{"compound": "chalcopyrite AgInTe2 (110) surface", "system": "top layer AgInTe2, then AgInTe2, from the bulk band edges", "method": "r2SCAN+rVV10", "conduction band minimum below the vacuum level [eV]": 4.61}
{"compound": "FFeO3Sr2 (101) surface", "space_group": "P4/nmm", "system": "top layer a half layer of Fe2O2, then OF, from the bulk band edges", "method": "r2SCAN+U", "conduction band minimum below the vacuum level [eV]": 1.75}
{"compound": "Ag2Ga2SeTe3 (001) surface", "space_group": "C2", "system": "top layer Ag, then Te, from the bulk band edges", "method": "DFT-HSE06", "conduction band minimum below the vacuum level [eV]": 4.08}
{"compound": "Fe2O5Sr3 (041) surface", "space_group": "Cmmm", "system": "top layer a half layer of O, then SrO, from the bulk band edges", "method": "r2SCAN+U", "conduction band minimum below the vacuum level [eV]": 2.07}
{"compound": "BaO4Y2 (100) surface", "space_group": "Fd-3m", "system": "top layer a half layer of Ba, then 2 O, from the bulk band edges", "method": "DFT-HSE06", "conduction band minimum below the vacuum level [eV]": 0.32}
{"compound": "NaO2Y (001) surface", "space_group": "C2/c", "system": "top layer O, then NaY, from the bulk band edges", "method": "DFT-r2SCAN", "conduction band minimum below the vacuum level [eV]": -0.17}
{"compound": "Al2AsSb (001) surface", "space_group": "I-42d", "system": "top layer a half layer of Al, then SbAs, from the bulk band edges", "method": "DFT-HSE06", "conduction band minimum below the vacuum level [eV]": 3.83}
{"compound": "ZnFe2(AsO4)2(OH)2", "space_group": "P21/c", "system": "(001) surface, ending in O over half a plane of Fe2O2 and AsO, from the bulk band edges", "method": "DFT-HSE06", "conduction band minimum below the vacuum level [eV]": 4.00}